Simulation summary

Q: What does r²SCAN give for BaCaCuGe2Si [Fmmm, orthorhombic]?
A: The Ba 5p electron count per atom (filled states) is 6.0, the centroid of the occupied Ba 5p PDOS (E_F = 0) is -13.40 eV, the Cu 3d electron count per atom (filled states) is 9.8, the centroid of the occupied Cu 3d PDOS (E_F = 0) is -3.30 eV, the Ge 4s electron count per atom (filled states) is 1.5 and the centroid of the occupied Ge 4s PDOS (E_F = 0) is -8.57 eV.

Task: estimate the r²SCAN result for Ti10Sn6B [P-31m, trigonal].
Answer: B 2p electron count per atom (filled states) 2.7 and centroid of the occupied B 2p PDOS (E_F = 0) -2.32 eV

Q: What does r²SCAN give for YNiSn [Pnma, orthorhombic]?
A: The Y 4d electron count per atom (filled states) is 2.1, the centroid of the occupied Y 4d PDOS (E_F = 0) is -2.29 eV, the Ni 3d electron count per atom (filled states) is 8.9, the centroid of the occupied Ni 3d PDOS (E_F = 0) is -1.67 eV, the Sn 5s electron count per atom (filled states) is 1.3 and the centroid of the occupied Sn 5s PDOS (E_F = 0) is -7.86 eV.

Q: What does r2SCAN+rVV10 give for C10H12Br4O [P2_1, monoclinic]?
A: The Br 4p electron count per atom (filled states) is 5.0 and the occupied Br 4p band center relative to the valence band maximum is -2.42 eV.

Task: estimate the r²SCAN result for ordered Sc2Hf0.5Zr0.5 [C2/c, monoclinic].
Answer: Sc 3d electron count per atom (filled states) 1.8, centroid of the occupied Sc 3d PDOS (E_F = 0) -0.92 eV, Hf 5d electron count per atom (filled states) 3.1, centroid of the occupied Hf 5d PDOS (E_F = 0) -1.25 eV, Zr 4d electron count per atom (filled states) 3.2 and centroid of the occupied Zr 4d PDOS (E_F = 0) -1.26 eV

Task: estimate the r2SCAN+U+rVV10 result for Cs3MnI5 [I4/mcm, tetragonal].
Answer: Cs 5p electron count per atom (filled states) 6.0, occupied Cs 5p band center relative to the valence band maximum -7.40 eV, Mn 3d electron count per atom (filled states) 5.3, occupied Mn 3d band center relative to the valence band maximum -3.64 eV, I 5p electron count per atom (filled states) 5.7 and occupied I 5p band center relative to the valence band maximum -1.19 eV

Task: estimate the r²SCAN result for Ba3Sn2Ge4 [C2/m, monoclinic].
Answer: Ge 4s electron count per atom (filled states) 1.6, centroid of the occupied Ge 4s PDOS (E_F = 0) -8.58 eV, Ge 4p electron count per atom (filled states) 3.1 and centroid of the occupied Ge 4p PDOS (E_F = 0) -2.91 eV

Q: What does r²SCAN give for Y2FeRhGa4 [Amm2, orthorhombic]?
A: The Ga 4s electron count per atom (filled states) is 1.1, the centroid of the occupied Ga 4s PDOS (E_F = 0) is -6.70 eV, the Ga 4p electron count per atom (filled states) is 2.3 and the centroid of the occupied Ga 4p PDOS (E_F = 0) is -2.81 eV.

Task: estimate the r²SCAN result for Ba3H5Br [Cmcm, orthorhombic].
Answer: Ba 5p electron count per atom (filled states) 6.0, occupied Ba 5p band center relative to the valence band maximum -12.05 eV, H 1s electron count per atom (filled states) 1.6, occupied H 1s band center relative to the valence band maximum -1.27 eV, Br 4p electron count per atom (filled states) 5.8 and occupied Br 4p band center relative to the valence band maximum -3.18 eV

Task: estimate the r²SCAN result for AcIrZn [P63/mmc].
Answer: Zn 3d electron count per atom (filled states) 9.9 and centroid of the occupied Zn 3d PDOS (E_F = 0) -7.46 eV

Task: estimate the r²SCAN result for SrMg3Al2 [C2/m, monoclinic].
Answer: Al 3p electron count per atom (filled states) 3.4 and centroid of the occupied Al 3p PDOS (E_F = 0) -1.68 eV

Task: estimate the r²SCAN result for Ca5Sn3 [P6_3/mcm, hexagonal].
Answer: Sn 5s electron count per atom (filled states) 1.7, centroid of the occupied Sn 5s PDOS (E_F = 0) -6.77 eV, Sn 5p electron count per atom (filled states) 4.1 and centroid of the occupied Sn 5p PDOS (E_F = 0) -1.29 eV